BiCd$_2$GaO$_6$ (#146), gap: HSE06, wavelength: 589, thickness: 500 / r2SCAN with independent particles and HSE06's gap / spread of the onset of absorption between polarisations 0.26 eV / absorption coefficient at 589 nm 0.42 per μm / limiting solar efficiency of a film 500 nm thick 15.9 % / electronic permittivity by independent particles 4.76
Be$_4$KLaN$_4$ (#125), gap: HSE06, wavelength: 589, thickness: 500 / r2SCAN with independent particles and HSE06's gap / spread of the onset of absorption between polarisations 0.25 eV / absorption coefficient at 589 nm 0.00 per μm / limiting solar efficiency of a film 500 nm thick 1.2 % / electronic permittivity by independent particles 4.42 / Abbe number 19.9
F$_3$TlZn (#221), gap: HSE06, wavelength: 589, thickness: 500 / r2SCAN with independent particles and HSE06's gap / spread of the onset of absorption between polarisations 0.00 eV / absorption coefficient at 589 nm 0.00 per μm / electronic permittivity by independent particles 3.33 / Abbe number 33.7
double perovskite strontium aluminum niobate, gap: HSE06, wavelength: 589, thickness: 500 / r2SCAN with independent particles and HSE06's gap / spread of the onset of absorption between polarisations 0.00 eV / absorption coefficient at 589 nm 0.00 per μm / electronic permittivity by independent particles 4.16 / Abbe number 30.1